DFT results

Li₃MnH₇ (lithium manganese hydride) (Cm) | r2SCAN shifted to the HSE06 gap | refractive index at 589 nm (perpendicular to the ab plane) 1.93 | refractive index at 589 nm (along a) 2.02 | refractive index at 589 nm (along b) 2.03
AuVS₂ (gold vanadium sulfide) (R3̄m) | r2SCAN | bulk modulus 76 GPa
CaNi3AgB (P6/mmm) | r2SCAN | plasma frequency 3.75 eV | rms Fermi velocity 4.97 ×10⁵ m/s | resistivity times mean free path 18.4 ×10⁻¹⁶ Ω m² | lowest plasma frequency 2.76 eV | highest plasma frequency 5.20 eV | resistivity times mean free path along best axis 10.7 ×10⁻¹⁶ Ω m²
Nb₁₀Ge₆S (P3̄1m) | r2SCAN | shear modulus 103 GPa | Young's modulus 261 GPa | Poisson ratio 0.27 | density 8.30 g/cm³ | hydrostatic bulk modulus 191 GPa | universal anisotropy index 0.06
La₂RuZn₂ intermetallic (C2/m) | r2SCAN | permittivity at 633 nm (ε1) -2.6 | permittivity at 633 nm (ε2) 23
Bi₂(SeO₄)(TeO₃)₂ (C2/c) | r2SCAN | field gradient Vzz (Bi) -34.2 ×10²¹ V/m² | field gradient's asymmetry (Bi) 0.40 | quadrupole coupling size (Bi) 349 MHz | highest NQR line (Bi) 57.5 MHz | field gradient Vzz (Te) -49.4 ×10²¹ V/m² | field gradient's asymmetry (Te) 0.17
V2Cr3Ge (P63/mmc) | r2SCAN | colour CIELAB (L*) 82 | colour CIELAB (a*) 1 | colour CIELAB (b*) -2 | colour CIELAB (C*) 2
GdDySe₂I₂ (Pmm2) | HSE06 (remark: 4f levels left out) | computed least direct gap 3.05 eV | computed band gap with spin-orbit coupling 2.72 eV
Sr2MgWN4 (Pmmn) | r2SCAN | mean Bader charge (Sr) 1.51 e | mean Bader charge (Mg) 1.69 e | mean Bader charge (W) 2.33 e | mean Bader charge (N) -1.76 e
CsCuPuTe3 (Cmcm) | r2SCAN+rVV10 | nearest neighbours (Cu–Te) 2.60 Å | nearest neighbours (Pu–Te) 3.01 Å | nearest neighbours (Cs–Te) 3.77 Å
Rb₂NiPu₃O₁₂ (rubidium nickel plutonium oxide) (R3̄m) | r2SCAN | site moments (Ni) 1.51 μB
RbPuSnS₃ (rubidium plutonium tin sulfide) (P2₁/m) | HSE06 | computed least direct gap 1.68 eV
CsZnSbSe3 (P21/m) | r2SCAN+rVV10 | formation energy -0.81 eV per atom
MoRhPt intermetallic (Imm2) | r2SCAN | mean Bader basin volume (Mo) 12.7 Å³ | mean Bader basin volume (Rh) 14.6 Å³ | mean Bader basin volume (Pt) 16.7 Å³
PdF₄ (palladium fluoride) (P2/c) | HSE06 | computed band gap 3.11 eV
Y₃RhSn₂ intermetallic (Pnma) | r2SCAN | volume 26.1 Å³ per atom
Hf₂AlB₆ (hafnium aluminum boride) (P6/mmm) | r2SCAN | wavelength (dip in reflectance) 460 nm | reflectance (dip in reflectance) 42 %
CaCe₂I₆ (calcium cerium iodide) (C2/m) | r2SCAN+rVV10 | mean Bader basin volume (Ca) 14.4 Å³ | mean Bader basin volume (Ce) 25.6 Å³ | mean Bader basin volume (I) 49.4 Å³
KCuPO₄·H₂O (P2₁/c) | r2SCAN | elastic constant (C44) 25.8 GPa | elastic constant (C55) 14.5 GPa | elastic constant (C66) 16.2 GPa | elastic constant (C15) 10.5 GPa | elastic constant (C25) 7.2 GPa | elastic constant (C35) 7.9 GPa
AcH(CN₂) (Cmcm) | HSE06 | computed band gap 4.59 eV
CsK4Cu3F12 (Im-3) | r2SCAN | nearest neighbours (Cu–F) 1.83 Å | nearest neighbours (K–F) 2.58 Å | nearest neighbours (Cs–F) 3.37 Å
Ti₈WSn₂ intermetallic (Immm) | r2SCAN | magnetic moment 0.00 μB per atom
RhAuAl₂ intermetallic (Amm2) | r2SCAN | formation energy -0.70 eV per atom
ordered MgGa₃.₇₅Al₀.₂₅ (P4/mmm) | r2SCAN | nearest neighbours (Ga–Al) 2.87 Å | nearest neighbours (Ga–Ga) 2.87 Å | nearest neighbours (Mg–Ga) 2.92 Å